Formula & Space group & Functional & Result \\
\hline
Ta$_{2}$NbBe$_{9}$ & R$\bar{3}$m, no. 166 & DFT (r2SCAN) & plasma frequency ω$_{p}$ 3.49 eV; root mean square (RMS) electron velocity on the Fermi surface 4.61 ×10⁵ m/s; ρλ 19.4 ×10⁻¹⁶ Ω m²; minimum plasma energy ħω_p 3.03 eV; highest plasma frequency ω$_{p}$ in any direction 3.69 eV; ρλ along the most favorable axis 17.8 ×10⁻¹⁶ Ω m² \\
SrHfN$_{2}$ & P4/nmm, no. 129 & hybrid DFT (HSE06) & calculated direct band gap 2.60 eV; calculated fundamental gap including spin–orbit effects 2.52 eV; calculated lowest direct bandgap including spin-orbit interaction 2.52 eV \\